HSE06 ΔSCF on r²SCAN geometries run on monoclinic IGZO (InGaZnO₄) (No. 10), F–F complex (Fᵢ–Fᵢ), Ga and Zn ordered in rows, charge -2, on the O site with 2 Ga at 1.90 Å and 2 Zn at 1.99 to 2.34 Å, atom: F with 2 Ga at 1.91 to 1.96 Å, 1 Zn at 2.23 Å and 3 O at 2.41 to 2.46 Å, part of the defect (remark: such values missed their lab check, which had only other elements) finished: core-level F 1s binding-energy shift (relative to F on O's site at charge +1) = -1.92 eV
HSE06 ΔSCF on r²SCAN geometries run on c-silicon, O–F complex (Oᵢ–Fᵢ), charge -1, atom: F with 1 Si at 1.84 Å and 1 O at 2.38 Å, part of the defect (remark: such values missed their lab check, which had only other elements; one k-point can split like atoms by about 0.3 eV) finished: core-level F 1s binding-energy shift (relative to interstitial F at charge +1) = -4.44 eV
r²SCAN ΔSCF on r²SCAN+rVV10 geometries run on dried amorphous SiO2, with strained, exposed Si and 1.4 free OH per nm², F atom (in C4F6; bonded to C; F-C 1.31 Å; one of 2 alike) of reacted hexafluorobutadiene (inserted into a surface Si-O bond), coverage 0.69 per nm² (remark: not checked against measurements; one small patch, and a learned potential made the glass; the surface is metastable, as it has a lower form; other products may be lower) finished: core-level F 1s binding-energy shift (relative to F bonded to C in gaseous C4F6, 1.31 Å from its heavy neighbour) = -0.61 eV, initial-state part of the F 1s shift (relative to F bonded to C in gaseous C4F6, 1.31 Å from its heavy neighbour) = -0.10 eV, final-state (screening) part of the F 1s shift (relative to F bonded to C in gaseous C4F6, 1.31 Å from its heavy neighbour) = -0.51 eV
PBEsol ΔSCF on r²SCAN+rVV10 geometries run on bare Ir(111) surface, F atom (bonded to N; one of 3 alike) of intact adsorbed NF3, coverage 0.98 per nm² (remark: not checked against measurements; at best metastable, as a reacted form is lower) finished: core-level F 1s binding-energy shift (relative to F bonded to N in gaseous NF3, after adding the adsorbate-free surface's work function) = -3.46 eV
PBEsol ΔSCF on r²SCAN+rVV10 geometries run on monoclinic HfO₂(1̄11) fluorinated to 18.3 F atoms/nm², F atom (bonded to 2 Hf of the surface) of reacted F2 (split into 2 × F (on Hf)), coverage 0.76 per nm² (remark: not checked against measurements; the surface is metastable, as it has a lower form; other products may be lower) finished: core-level F 1s binding-energy shift (relative to F bonded to F in gaseous F2) = -4.32 eV
r²SCAN ΔSCF on r²SCAN+rVV10 geometries run on (2×2)-O_hcp/Ru(0001) at θ_O = 0.25, F atom (bonded to 3 Ru of the surface) of reacted CF (split into CO (with O from the slab, on Ru) and F (on Ru)), coverage 0.99 per nm² (remark: not checked against measurements; other products may be lower) finished: core-level F 1s binding-energy shift (relative to F bonded to H in gaseous HF, after adding the adsorbate-free surface's work function) = -6.06 eV, initial-state part of the F 1s shift (relative to F bonded to H in gaseous HF, after adding the adsorbate-free surface's work function) = -0.01 eV, final-state (screening) part of the F 1s shift (relative to F bonded to H in gaseous HF, after adding the adsorbate-free surface's work function) = -6.05 eV
PBEsol ΔSCF on r²SCAN+rVV10 geometries run on β-Si₃N₄(0001) surface with 6.0 NH₂ and 6.0 NH groups per nm², F atom (in F5Mo; bonded to Mo; F-Mo 1.90 Å; one of 4 alike) of the adsorbed product of the step N-H* + MoF6 → N-MoF5* + HF, coverage 0.67 per nm² (remark: not checked against measurements; the product may have lower forms) finished: core-level F 1s binding-energy shift (relative to F bonded to Mo in gaseous MoF6) = -5.19 eV
r²SCAN ΔSCF on r²SCAN+rVV10 geometries run on O-covered Mo(110) (0.50 ML, threefold sites, 2×1), F atom (in F5W; bonded to W, and to Mo of the surface; one of 2 alike) of the adsorbed product of the step WF6 → WF5* + F*, coverage 0.89 per nm² (remark: not checked against measurements; the product may have lower forms) finished: core-level F 1s binding-energy shift (relative to F bonded to W in gaseous WF6, after adding the adsorbate-free surface's work function) = -3.94 eV, initial-state part of the F 1s shift (relative to F bonded to W in gaseous WF6, after adding the adsorbate-free surface's work function) = -0.97 eV, final-state (screening) part of the F 1s shift (relative to F bonded to W in gaseous WF6, after adding the adsorbate-free surface's work function) = -2.97 eV
RPBE ΔSCF on r²SCAN+rVV10 geometries run on clean CoSi₂(111) surface with Si–Co–Si trilayer termination, F atom (bonded to Si of the surface; one of 3 alike) of reacted SF6 (split into F3S (on Co) and 3 × F (on Si)), coverage 0.91 per nm² (remark: not checked against measurements; other products may be lower) finished: core-level F 1s binding-energy shift (relative to F bonded to S in gaseous SF6, after adding the adsorbate-free surface's work function) = -4.84 eV
PBEsol ΔSCF on r²SCAN+rVV10 geometries run on clean (0001)-oriented α-Al₂O₃ surface, F atom (bonded to Mo; F-Mo 1.85 Å) of intact adsorbed MoF6, coverage 0.73 per nm² (remark: not checked against measurements; partly dissociated, with a bond stretched by over 18%; at best metastable, as a reacted form is lower; a bond of the surface opens; less sure, as electrons probably drifted into a level that the hole pulls down; a charge-transfer final state, so the main line may lie higher) finished: core-level F 1s binding-energy shift (relative to F bonded to Mo in gaseous MoF6) = -3.30 eV
r²SCAN ΔSCF run on wurtzite gallium(III) nitride (No. 186), F–F complex (F_N–F_N), charge +2, atom: F with 3 Ga at 2.05 to 2.15 Å and 1 F at 2.53 Å, part of the defect (remark: such values missed their lab check, which had only other elements) finished: core-level F 1s binding-energy shift (relative to F on N's site at charge +2) = -0.28 eV, initial-state part of the F 1s shift (relative to F on N's site at charge +2) = -0.47 eV, final-state (screening) part of the F 1s shift (relative to F on N's site at charge +2) = 0.19 eV
PBEsol ΔSCF on r²SCAN geometries run on anatase TiO2 (I41/amd), F on O's site next to interstitial H, charge +2, atom: F with 3 Ti at 2.07 to 2.22 Å and 2 O at 2.48 Å, part of the defect (remark: such values missed their lab check, which had only other elements) finished: core-level F 1s binding-energy shift (relative to F on O's site at charge +1) = 0.01 eV
PBEsol ΔSCF on r²SCAN+rVV10 geometries run on bare RuAl(110), F atom (bonded to Mo, and to Al of the surface; F-Mo 2.09 Å, F-surface Al 1.85 Å; one of 2 alike) of intact adsorbed MoF6, coverage 1.00 per nm² (remark: not checked against measurements; partly dissociated, with a bond stretched by over 18%; at best metastable, as a reacted form is lower) finished: core-level F 1s binding-energy shift (relative to F bonded to Mo in gaseous MoF6, after adding the adsorbate-free surface's work function) = -3.47 eV
PBEsol ΔSCF on r²SCAN+rVV10 geometries run on bare (110) face of NiAl, F atom (bonded to 2 Al of the surface) of reacted SF4 (split into S (on Al and Ni), 2 × F (on Al and Ni) and 2 × F (on Al)), coverage 1.08 per nm² (remark: not checked against measurements; other products may be lower) finished: core-level F 1s binding-energy shift (relative to F bonded to S in gaseous SF4, the mean over its unlike such atoms, after adding the adsorbate-free surface's work function) = -4.07 eV